First-principles data

Calculations on substitutional W on Si sites at the (011) twin boundary in C54 TiSi2 (0.88 solute atoms per nm², with a the shortest axis and c the longest) with r2SCAN (remark: not checked against measurements) yield an E_seg at the most stable site vs. the same site type in bulk TiSi2 (negative if bound) of -0.32 eV.